With M06, we obtain for tetragonal Li1 N1 O4 Zn1 (space group I-4, no. 82) a computed band gap of 6.94 eV.
Calculations on tetragonal In1 Sc2 Zn1 (space group P4/mmm, no. 123) with HSE12s yield a volume of 20.7 Å³ per atom.
With r2SCAN, we obtain for rhombohedral Al8 Ti3 Y1 (space group R3m, no. 160) a formation energy of -0.40 eV per atom.
With HSE06, we obtain for rhombohedral Be1 Se3 Te1 Zn3 (space group R3m, no. 160) a computed band gap of 1.74 eV.